First-principles data

HSE06 on r2SCAN geometries run on amorphous InGaZnO4 (cooled at 3 K/ps), O atom (bonded to 3 In at 2.05 to 2.20 Å), defect-free, quenched sample 3 (remark: such values missed their lab check; a learned potential made the glass) finished: nuclear quadrupole coupling constant C_Q of ¹⁷O = 3.59 MHz